{"formula": "monoclinic HfS₂SeTeZr", "sg": "Pm, monoclinic", "case": "Cl replacing S (site 4 of 4), 1 in 8", "xc": "PBE+D3(BJ)", "remark": "doubtful: the moment doesn't fit the electron count, so bands are partly filled on this k-mesh", "net spin moment of the cell [μB]": 0.615, "largest spin moment on one atom [μB]": 0.112}
{"formula": "(100)-oriented orthorhombic Cu₂MnSn surface", "sg": "Ama2, orthorhombic", "case": "8.5 Å film", "xc": "MACE-MPA-0 (machine-learned potential)", "remark": "not the ground state", "surface energy [J/m2]": 0.90}
{"formula": "(110)-oriented rock-salt lead(II) selenide surface", "sg": "Fm3̄m, cubic", "case": "17.6 Å film", "xc": "PET-OMAD-S (machine-learned potential)", "surface energy [J/m2]": 0.39}
{"formula": "(110)-oriented tetragonal FeRuV₂ surface", "sg": "P4/mmm, tetragonal", "case": "4.1 Å film", "xc": "GGA-PBE", "remark": "doubtful: it includes the strain energy of another functional's geometry", "surface energy [J/m2]": 2.49}
{"formula": "hafnon (hafnium orthosilicate)", "expt.": "HfSiO4 (amorphous): band gap 6.0 eV", "xc": "HSE06 hybrid DFT", "calculated band gap [eV]": 7.11}
{"formula": "(112̄0)-oriented rhombohedral antimony arsenide surface", "sg": "R3m, rhombohedral", "case": "10.1 Å film", "xc": "r2SCAN meta-GGA", "ionization potential [eV]": 4.82}
{"formula": "rhombohedral InSSbTe₂", "sg": "R3m, rhombohedral", "case": "2D sheet, 1 layer", "xc": "PBE+D3(BJ)", "remark": "doubtful", "ionization potential [eV]": 5.45}
{"formula": "(112̄0)-oriented rhombohedral Cd₅S₃SeTe surface", "sg": "R3m, rhombohedral", "case": "6.4 Å film", "xc": "PBE+D3(BJ)", "electron affinity [eV]": 3.86}
{"formula": "Ag2BrCl", "sg": "P4/mmm", "xc": "GGA-PBE", "bulk modulus [GPa]": 40}
{"formula": "monoclinic HfSSe", "sg": "C2/m, monoclinic", "xc": "GLLB-SC", "calculated band gap [eV]": 1.37}
{"formula": "(112̄0)-oriented trigonal GeSi surface", "sg": "P3̄m1, trigonal", "case": "11.9 Å film, hydrogen-capped", "expt.": "Si0.5Ge0.5 (alloy, amorphous): optical gap 1.45 eV (film, hydrogenated a-Si,Ge:H, about 50 at.% Ge, glow discharge, Tauc plot)", "xc": "HSEsol", "calculated band gap [eV]": 1.50}
{"formula": "ZrNbN2", "sg": "P-6m2", "case": "(11-20) surface, 7.7 Å film", "xc": "GGA-PBE", "surface energy [J/m2]": 2.33}
{"formula": "Zn2Mn3O8", "sg": "P63mc", "xc": "GGA-PBE", "largest spin moment on one atom [μB]": 2.444}
{"formula": "CSnZr₂ MAX phase", "sg": "P6₃/mmc, hexagonal", "xc": "GGA-PBEsol", "formation energy [eV/atom]": -0.89}
{"formula": "Al3As2Sb", "sg": "P3m1", "xc": "r2SCAN meta-GGA", "lattice constant a [Å]": 4.132, "lattice constant c [Å]": 10.15}
{"formula": "cadmium selenide", "case": "(101̄0)-oriented film, about 8 Å thick, with Te for the outermost Se", "xc": "GGA-PBE", "mean distance to the nearest neighbour [Å]": 2.691, "height between the outermost atoms [Å]": 6.240, "distance from a replaced site to the nearest atom of the rest of the film [Å]": 2.726}
{"formula": "NbMoW2Se8", "sg": "Pmm2", "xc": "r2SCAN meta-GGA", "remark": "doubtful: it includes the strain energy of another functional's geometry", "formation energy [eV/atom]": -0.71}
{"formula": "monoclinic Ga₂Ni₃Sn₂", "sg": "C2/m, monoclinic", "xc": "DFT-LDA", "remark": "doubtful: it includes the strain energy of another functional's geometry", "formation energy [eV/atom]": -0.22}
{"formula": "SrCaSi", "sg": "Pnma", "case": "(001) surface, 18.0 Å film", "xc": "HSE06@PBE", "electron affinity [eV]": 2.02}
{"formula": "(100)-oriented orthorhombic As₅GaIn₄ surface", "sg": "Imm2, orthorhombic", "case": "4.3 Å film", "xc": "SCAN", "remark": "doubtful: it includes the strain energy of another functional's geometry", "surface energy [J/m2]": 0.47}
{"formula": "MoAlSi", "sg": "P3212", "case": "(0001) surface, 11.0 Å film", "xc": "DFT-LDA", "density of states within about 0.2 eV of the Fermi level [states/eV per atom]": 0.656}
{"formula": "orthorhombic AsGeSe", "sg": "Pnna, orthorhombic", "case": "2D sheet, 1 layer", "xc": "PBEsol+D3(BJ)", "electron affinity [eV]": 3.52}
{"formula": "CoAl", "sg": "R-3m", "case": "Ga substituting for Co, 1 in 16", "xc": "MACE-MPA-0 (machine-learned potential)", "substitution energy [eV]": 0.34}
{"formula": "rhombohedral AlN₅Sc₂Y₂", "sg": "R3m, rhombohedral", "case": "Sr replacing Y (site 1 of 2), 1 in 6", "xc": "PET-OMAD-S (machine-learned potential)", "substitution energy [eV]": 3.52}
{"formula": "Na2MgCl4", "sg": "Pbam", "case": "(100) surface, 10.3 Å film", "xc": "HSE06@PBE", "calculated smallest direct gap [eV]": 5.168}
{"formula": "rhombohedral germanium monoselenide", "expt.": "GeSe (Pnma): formation enthalpy -50.3 kJ/mol (298.15 K)", "xc": "rSCAN", "remark": "doubtful: it includes the strain energy of another functional's geometry", "formation energy [eV/atom]": -0.17}
{"formula": "monoclinic S₄SnZr", "sg": "Pc, monoclinic", "case": "neutral Sn-on-Zr antisite, 24-atom cell", "xc": "r2SCAN meta-GGA", "calculated widest gap near the Fermi level [eV]": 0.656, "calculated gap between filled and empty levels [eV]": 0.656}
{"formula": "(010)-oriented orthorhombic molybdenum digermanide surface", "sg": "Pnma, orthorhombic", "case": "6.9 Å film", "xc": "GGA-PBE", "density of states within about 0.2 eV of the Fermi level [states/eV per atom]": 0.468}
{"formula": "TiTaAl6", "sg": "P4/mmm", "case": "neutral Ta vacancy, 32-atom cell", "xc": "GGA-PBEsol", "density of states within about 0.4 eV of the Fermi level [states/eV per atom]": 0.322}
{"formula": "TiVSi2", "sg": "Immm", "case": "(100) surface, 5.1 Å film", "xc": "GGA-PBE", "remark": "doubtful: it includes the strain energy of another functional's geometry", "surface energy [J/m2]": 1.77}
{"formula": "Ga₇InSe₈", "case": "2D sheet", "xc": "PET-OMat-S+D3(BJ) (machine-learned potential)", "remark": "doubtful: the cell and its end members may not have kept one structure", "energy of mixing from InSe and GaSe as such sheets [meV/atom]": 8.057}
{"formula": "trigonal Al₂C₂Ti₃V", "sg": "P3m1, trigonal", "case": "N replacing C (next to 3 Ti and 3 V), 12.5% N", "xc": "r2SCAN meta-GGA", "lattice constant a [Å]": 3.000, "lattice constant c [Å]": 13.58, "mean distance from the doped site to its 6 nearest neighbours [Å]": 2.062, "change in volume per atom [%]": -0.581}